First-principles data

Calculations on TaRhCoZn [F-43m, cubic] with WC yield a density of states N(E) averaged over approximately EF ± 0.2 eV of 0.833 states/eV per atom and an average band velocity magnitude at EF of 2.557 10⁵ m/s.

Calculations on Ti2CrRuN4 [P-6m2, hexagonal] with HISS yield a density of states N(E) averaged over approximately EF ± 0.2 eV of 0.339 states/eV per atom.

With AM05, we obtain for YPd2Ge2 [I4/mmm, tetragonal] a density of states N(E) averaged over approximately EF ± 0.2 eV of 0.508 states/eV per atom.

Calculations on IrNi3Cu4 [I4/mmm, tetragonal] (external pressure of 15 GPa) with PBEsol yield a density of states N(E) averaged over approximately EF ± 0.2 eV of 1.329 states/eV per atom, a spin polarization around the Fermi energy of -36.66 % and a largest local spin magnetic moment μ_spin of 0.402 μ_B.

With WC, we obtain for RhSn [Pm-3m, cubic] a density of states N(E) averaged over approximately EF ± 0.2 eV of 0.886 states/eV per atom and an average band velocity magnitude at EF of 4.242 10⁵ m/s.

Calculations on PtCuGaMg [F-43m, cubic] with HSE06 yield a density of states N(E) averaged over approximately EF ± 0.2 eV of 0.247 states/eV per atom, an average band velocity magnitude at EF of 12.85 10⁵ m/s, an isotropic shear modulus μ (Hill approximation) of 35.18 GPa, an E_Hill of 96.62 GPa, an elastic constant C11 of 141.3 GPa and an elastic constant C12 of 119.6 GPa.

Calculations on SbSe [Imm2, orthorhombic] (-4.5% equibiaxial strain in (010), other strain components zero) with LDA yield a density of states N(E) averaged over approximately EF ± 0.2 eV of 0.126 states/eV per atom.

Calculations on Hf6CdBi2 [P-62m, hexagonal] with r2SCAN+rVV10 yield a density of states N(E) averaged over approximately EF ± 0.2 eV of 0.502 states/eV per atom.

With LDA (VWN), we obtain for NbAlF3 [Pm-3m, cubic] (in the NbInF3 lattice) a density of states N(E) averaged over approximately EF ± 0.2 eV of 1.303 states/eV per atom.

Calculations on Pd2Al [C2/m, monoclinic] with PBEsol yield a density of states N(E) averaged over approximately EF ± 0.2 eV of 0.271 states/eV per atom, an isotropic shear modulus μ (Hill approximation) of 59.39 GPa, an E_Hill of 160.5 GPa, a Poisson's ratio (Voigt–Reuss–Hill average) of 0.352, a longitudinal wave speed cL in a polycrystal of 5.276 km/s and a polycrystalline shear wave velocity of 2.524 km/s.

With PBEsol, we obtain for Sc5BiTe4 [Immm] a density of states N(E) averaged over approximately EF ± 0.2 eV of 0.645 states/eV per atom.

Calculations on BaCdCu2P2 [P-3m1] with HSE03 yield a density of states N(E) averaged over approximately EF ± 0.2 eV of 0.065 states/eV per atom.